DFT results

Crystal; Symmetry; System; Method; Remark; Energy relative to the unstrained cell [meV/atom]; Mean in-plane stress, positive in tension [GPa]
WO3 (tungsten(VI) oxide); Pm-3m; +1.6% biaxial strain in the (111) plane, other dimensions held; PET-OMAD-S (machine-learned potential); -; 10.94; 7.666
VFe2Sn; I4/mmm; +1.5% biaxial strain in the (100) plane; SevenNet-l3i5 (machine-learned potential); doubtful; 1.990; 1.643